DFT results

[r²SCAN] NbWB2 in Pmc21: D(E_F) = 0.38 per eV per atom